Calculated properties

When MnTe2 in P-3m1 is calculated with rVV10, the C$_{12}$ is 20.94 GPa, the C$_{13}$ is 26.76 GPa, the C$_{33}$ is 42.87 GPa, the C$_{44}$ is 12.37 GPa, the max. atomic spin moment m$_{s}$ is 3.321 μ_B and the VRH Poisson's ratio is 0.320. As measured, MnTe2 (cubic, Pa-3) has an ordered moment of 5 μB (for Mn, 4.2 K).